Simulation summary

PET-OMat-S (machine-learned potential) run on In4CuSb4S (space group R3m) (remark: without LO-TO splitting) finished: highest-frequency Γ mode without LO–TO splitting = 287 cm⁻¹
N12 run on Pb4SnS3Se2 (space group I4/mmm) (remark: without LO-TO splitting) finished: highest-frequency Γ mode without LO–TO splitting = 224 cm⁻¹
r2SCAN+D3(BJ) run on SnSSe (space group P63mc), biaxially strained by +1% in the (0001) plane (remark: without LO-TO splitting) finished: highest-frequency Γ mode without LO–TO splitting = 324 cm⁻¹
PBEsol run on GaAlPt10As2 (space group I4/mmm) (remark: without LO-TO splitting) finished: highest-frequency Γ mode without LO–TO splitting = 252 cm⁻¹
PET-OMat-S (machine-learned potential) run on Ca2Sb3AsP2 (space group P1) (remark: without LO-TO splitting) finished: highest-frequency Γ mode without LO–TO splitting = 408 cm⁻¹
PBEsol run on TiCo2Al5 (space group P2/m) (remark: without LO-TO splitting) finished: highest-frequency Γ mode without LO–TO splitting = 447 cm⁻¹
r2SCAN run on TlZn2Au8 (space group C2/m) (remark: without LO-TO splitting) finished: highest-frequency Γ mode without LO–TO splitting = 199 cm⁻¹
r2SCAN run on Bi2PdZr6 (space group P-62m) (remark: without LO-TO splitting) finished: highest-frequency Γ mode without LO–TO splitting = 205 cm⁻¹
SevenNet-l3i5 (machine-learned potential) run on Ni2VSi (space group P21/m) (remark: without LO-TO splitting) finished: highest-frequency Γ mode without LO–TO splitting = 392 cm⁻¹
vdW-DF2 run on Y2ZnGeN4 (space group I-42m) (remark: without LO-TO splitting) finished: highest-frequency Γ mode without LO–TO splitting = 606 cm⁻¹
SevenNet-l3i5 (machine-learned potential) run on Ti4Co2AuIn4 (space group P2/m) (remark: without LO-TO splitting) finished: highest-frequency Γ mode without LO–TO splitting = 253 cm⁻¹
rVV10 run on C6H6Br2As2O (space group P-1) (remark: without LO-TO splitting) finished: highest-frequency Γ mode without LO–TO splitting = 3091 cm⁻¹
PBEsol run on AlZnNi4Zr2 (space group P-3m1) (remark: without LO-TO splitting) finished: highest-frequency Γ mode without LO–TO splitting = 359 cm⁻¹
r2SCAN run on SrWNiAs2 (space group I-4m2) (remark: without LO-TO splitting) finished: highest-frequency Γ mode without LO–TO splitting = 267 cm⁻¹
SevenNet-0 (machine-learned potential) run on Al5GaCo6 (space group Cmmm) (remark: without LO-TO splitting) finished: highest-frequency Γ mode without LO–TO splitting = 348 cm⁻¹
PET-OMAD-S (machine-learned potential) run on AlScY2N4 (space group Cmmm) (remark: without LO-TO splitting) finished: highest-frequency Γ mode without LO–TO splitting = 676 cm⁻¹